Simulation summary

* V2CrNi (P4/mmm): r2SCAN meta-GGA G 76.5 GPa, modulus of elasticity 199 GPa, Poisson ratio (ν) 0.30, volumetric mass density 7.14 g/cm^3, bulk modulus under hydrostatic loading 164 GPa, Ranganathan–Ostoja-Starzewski anisotropy index 0.05
* trigonal Fe1 K1 Mo2 O8 (P-3m1): r2SCAN+U G 23.7 GPa, modulus of elasticity 59.5 GPa, Poisson ratio (ν) 0.26, volumetric mass density 3.48 g/cm^3, bulk modulus under hydrostatic loading 33.6 GPa, Ranganathan–Ostoja-Starzewski anisotropy index 1.1; vs experiment: Fe1 K1 Mo2 O8 (P-3c1): density = 3.48 g/cm³ (X-ray density)
* CaPd (Pnma): r2SCAN meta-GGA G 21.8 GPa, modulus of elasticity 57.5 GPa, Poisson ratio (ν) 0.32, volumetric mass density 5.25 g/cm^3, bulk modulus under hydrostatic loading 51.9 GPa, Ranganathan–Ostoja-Starzewski anisotropy index 0.78
* CoMn2V3(PO4)6 (P1): r2SCAN+U G 53.6 GPa, modulus of elasticity 142 GPa, Poisson ratio (ν) 0.32, volumetric mass density 3.39 g/cm^3, bulk modulus under hydrostatic loading 133 GPa, Ranganathan–Ostoja-Starzewski anisotropy index 0.23
* triclinic C30H24MnN4O8 (P-1): r2SCAN+rVV10 G 7.8 GPa, modulus of elasticity 20.5 GPa, Poisson ratio (ν) 0.31, volumetric mass density 1.61 g/cm^3, bulk modulus under hydrostatic loading 13.4 GPa, Ranganathan–Ostoja-Starzewski anisotropy index 10
* Y4RhAg (F-43m): r2SCAN meta-GGA G 24.7 GPa, modulus of elasticity 65.3 GPa, Poisson ratio (ν) 0.32, volumetric mass density 6.12 g/cm^3, bulk modulus under hydrostatic loading 61.6 GPa, Ranganathan–Ostoja-Starzewski anisotropy index 0.01
* tetragonal Al1 Hf1 Pt1 Ru1 (I-4m2): r2SCAN meta-GGA G 97.1 GPa, modulus of elasticity 253 GPa, Poisson ratio (ν) 0.30, volumetric mass density 13.3 g/cm^3, bulk modulus under hydrostatic loading 212 GPa, Ranganathan–Ostoja-Starzewski anisotropy index 0.47
* orthorhombic Ca2 Pt3 (Cmce): r2SCAN meta-GGA G 37.6 GPa, modulus of elasticity 100 GPa, Poisson ratio (ν) 0.33, volumetric mass density 10.5 g/cm^3, bulk modulus under hydrostatic loading 99.6 GPa, Ranganathan–Ostoja-Starzewski anisotropy index 0.91
* hexagonal Co3 P1 W2 (P6_3/mmc): r2SCAN meta-GGA G 182 GPa, modulus of elasticity 459 GPa, Poisson ratio (ν) 0.26, volumetric mass density 13.7 g/cm^3, bulk modulus under hydrostatic loading 321 GPa, Ranganathan–Ostoja-Starzewski anisotropy index 0.19
* Sc2ZrGa2 (P4/mbm): r2SCAN meta-GGA G 53.9 GPa, modulus of elasticity 135 GPa, Poisson ratio (ν) 0.25, volumetric mass density 5.27 g/cm^3, bulk modulus under hydrostatic loading 87.2 GPa, Ranganathan–Ostoja-Starzewski anisotropy index 0.79
* tetragonal N5 Ti8 (P-4m2): r2SCAN meta-GGA G 105 GPa, modulus of elasticity 271 GPa, Poisson ratio (ν) 0.29, volumetric mass density 5.02 g/cm^3, bulk modulus under hydrostatic loading 219 GPa, Ranganathan–Ostoja-Starzewski anisotropy index 0.43
* MoFe5 (F-43m): r2SCAN meta-GGA G 87.9 GPa, modulus of elasticity 221 GPa, Poisson ratio (ν) 0.26, volumetric mass density 8.31 g/cm^3, bulk modulus under hydrostatic loading 153 GPa, Ranganathan–Ostoja-Starzewski anisotropy index 0.43